DFT results

Formula  Symmetry  System  Method  Remark  Result
gas-phase reaction ZrCpMe3 → ZrCpMe2 + Me  -  -  ωB97M(2)//PBE0-D3(BJ)  not checked against measurements  ΔH_diss(298 K) of the bond 304.1 kJ mol⁻¹
gas-phase dissociative ionization e⁻ + AlMe2(hfac) → AlMe2 + hfac⁺ (rearranged) + 2 e⁻  -  hfac: hexafluoroacetylacetonato  B2GP-PLYP-D3(BJ)//ωB97X-D3(BJ)  not checked against measurements  thermochemical threshold at 0 K 16.11 eV
amorphous oxide of In and Zn in the atomic ratio 1:5  -  O atom (neighbours Zn at 1.95 Å (which has 4 O), Zn at 1.96 Å (4 O), Zn at 2.00 Å (2 O), Zn at 2.24 Å (5 O); 3.77 Å from the defect) at an O vacancy holding one H (charge -1; as H on metal; the missing O was bonded to 4 Zn; nearest metals Zn at 1.8 Å, Zn at 1.9 Å, Zn at 2.2 Å, Zn at 2.8 Å and Zn at 3.4 Å)  r²SCAN ΔSCF  not checked against measurements; a learned potential made the glass; it may ionize in a larger cell; metals trap two of the electrons, and in HSE06 such forms are almost never as stable as charge +1; without the cell's charged background, about 0.2 eV higher per unit of positive charge  O 1s XPS binding energy shift vs. the mean over O atoms in the defect-free film -0.79 eV
amorphous InGaZnO4 of low density (5.24 g/cm³)  -  Ga atom (neighbours O at 1.81, 1.82, 1.88 and 1.90 Å; nearest metal Zn at 3.01 Å; 2.41 Å from the defect) at interstitial H (charge +1; as a hydroxyl; nearest metals Ga at 2.4 Å, Zn at 2.7 Å, Zn at 2.9 Å, Zn at 2.9 Å and Ga at 3.1 Å)  DFT-r2SCAN  not checked against measurements; a learned potential made the glass; without the cell's charged background, about 0.2 eV higher per unit of positive charge; with the core hole its sign may differ  initial-state Ga 1s core-level shift (CLS) from the mean Ga binding energy in the defect-free film 0.13 eV; initial-state Ga 1s core-level binding energy shift relative to the same atom in the defect-free structure 0.26 eV
OH-terminated amorphous SiO₂ (4.1 OH nm⁻²)  -  C atom (in a molecule with no bond to the surface; bonded to 2 H and 2 C) of intact adsorbed (2,4-dimethylpentadienyl)(ethylcyclopentadienyl)ruthenium, at a coverage of 0.69/nm²  PBEsol ΔSCF on r²SCAN+rVV10 geometries  its lab check passed, but had no case like this; one small patch, and a learned potential made the glass; the surface is metastable, as it has a lower form  C 1s XPS peak position on a binding-energy scale zeroed at the adsorbate-free surface's vacuum level and calibrated with one measured line 290.17 eV
Ru(CH3C(O)CHC(CH2)O)(acac)(CO)2 adsorbed on Ru(0001) precovered with 15.7 Si per nm²  -  1.59 nm² cell, acac: acetylacetonate  RPBE//rev-vdW-DF2  the same calculation in rev-vdW-DF2 missed its lab check on clean surfaces; an adsorbed state may be short-lived; the search may have missed a lower arrangement of the layer  formation energy relative to Ru(s), CH₄(g), H₂O(g) and H₂(g) 16.70 eV; E_ads − E_ads(clean surface), positive if weaker 0.02 eV
the reaction Al(CH3)2ClF* → Al(CH3)ClF* + CH3* on Al-terminated Al3Ti(110)  -  -  RPBE//rev-vdW-DF2  -  ETS − EIS, with the adsorbed reactant as initial state 1.14 eV
TiSi₂  Fddd, #70  substitutional N (N_Ti) in the off-centre configuration, a shortest, b intermediate, c longest  RPBE + defect scattering theory  not checked against measurements  orientationally averaged specific residual resistivity (dilute limit) 27.4 μΩ cm per at.%
an O vacancy near the interface of amorphous SiO2 on amorphous InGaZnO4  -  2.2 Å into the amorphous InGaZnO4 from interface 1, total charge +1, reaction: H in the O vacancy → the vacancy + H on a nearby anion  HISS + transition-state theory with a kT/h prefactor  one path at one site in one model; an end point may not be fully relaxed; may include a change elsewhere in the stack; not checked against measurements  log₁₀ of the forward reaction rate (s⁻¹) including zero-point energy at 125 °C -8.1; log₁₀ of the forward reaction rate (s⁻¹) including zero-point energy at 400 °C 0.7
amorphous Ga₂O₃  -  Ga atom (neighbours O at 1.85, 1.85, 1.89 and 1.91 Å; nearest metal Ga at 2.99 Å; 4.38 Å from the defect) at an O vacancy (charge +1; the missing O was bonded to 3 Ga; nearest metals Ga at 1.8 Å, Ga at 1.9 Å, Ga at 2.6 Å, Ga at 3.1 Å and Ga at 3.5 Å)  LAK on r²SCAN geometries  not checked against measurements; a learned potential made the glass; the isotropic part lacks core polarization; this form is never the stable one in HSE06  ⁶⁹Ga Fermi-contact hyperfine constant 76.8 MHz; smallest-magnitude ⁶⁹Ga A-tensor principal value 72.9 MHz; ⁶⁹Ga hyperfine coupling Ayy (intermediate-magnitude principal value) 73.4 MHz; gallium-69 principal hyperfine parameter A of largest magnitude 84.2 MHz
the reaction Rh(s) + O2(g) → RhO2(s)  -  -  rev-vdW-DF2  not checked against measurements  ΔEel for the reaction -2.83 eV; free energy change of the reaction at 200 °C, 1 bar of each gas -1.84 eV; free energy change of the reaction at 300 °C, 1 bar of each gas -1.65 eV; free energy change of the reaction at 400 °C, 1 bar of each gas -1.45 eV
zinc-blende GaP  F-43m  vacancy on Ga's site, charge -3, no free-carrier scattering, 1e20 defects/cm³  HSE06 (partly with r²SCAN force constants) + T-matrix and Boltzmann transport  the same calculation in r2SCAN missed its lab check on dopants that give free carriers; the defect's scattering is probably a little low; the change in the bonds probably reaches beyond the atoms calculated; from a small supercell, whose images affect the defect strongly; a lower structure may have been missed; this charge state may not be the stable one  lattice thermal conductivity κL at 200 K 44.8 W m-1 K-1; lattice thermal conductivity κL at 400 K 26.8 W m-1 K-1; lattice thermal conductivity κL at 600 K 20.2 W m-1 K-1
one HF molecule on free-standing monolayer h-BN with a triangular nine-atom hole (six B and three N) whose 9 rim atoms each carry one H  -  in its well within the opening  r²SCAN+rVV10  -  pore dilation (average lateral displacement of the closest sheet atoms away from the guest species) -0.03 Å; maximum displacement d_max of any atom in the sheet 0.40 Å; net magnetic moment 0.00 μ_B
Si(100)-(2×1) with two H per dimer, one on each dimer atom  -  reaction Si-H* + Hf(NEtMe)4 → Si-Hf(NEtMe)3* + HNEtMe (Hf(NEtMe)4 = tetrakis(ethylmethylamido)hafnium), 1.18 nm² periodic slab, gas held at 10 Pa  transition-state theory on rev-vdW-DF2//r²SCAN+rVV10  this method missed its lab check on sticking probabilities; crowded by its periodic images  log10 of the net turnover frequency in s⁻¹ at 150 °C, neglecting competing reactions -3.3; log10 of the net turnover frequency in s⁻¹ at 250 °C, neglecting competing reactions -3.6; log10 of the net turnover frequency in s⁻¹ at 350 °C, neglecting competing reactions -3.8; log10 of the net turnover frequency in s⁻¹ at 450 °C, neglecting competing reactions -3.9
amorphous In-Ga-Zn-O (In:Ga:Zn = 2:2:1)  -  O atom (of a hydroxyl; neighbours Ga at 1.86 Å (which has 4 O), Ga at 1.92 Å (6 O); H at 0.996 Å; 1.0 Å from the defect) at interstitial H (charge +1; as a hydroxyl; nearest metals Ga at 2.3 Å, Ga at 2.4 Å, Ga at 2.6 Å, Zn at 2.7 Å and In at 2.7 Å)  DFT-r2SCAN  not checked against measurements; a learned potential made the glass; without the cell's charged background, about 0.2 eV higher per unit of positive charge; with the core hole its sign may differ  initial-state O 1s core-level shift (CLS) from the mean O binding energy in the defect-free film 0.83 eV; initial-state O 1s core-level binding energy shift relative to the same atom in the defect-free structure 0.69 eV
gaseous tris(N,N'-diisopropylformamidinato)yttrium (Y(iPr-fmd)3)  -  C atom (bonded to H, N and 2 C; one of 6 alike), isolated molecule  PBEsol ΔSCF on r²SCAN+rVV10 geometries  its lab check passed, but lacked some of these elements  C 1s core-electron binding energy (CEBE) relative to vacuum after calibration to a single measured line 290.98 eV; XPS chemical shift of C 1s vs. C bonded to 4 H in CH₄(g) 0.14 eV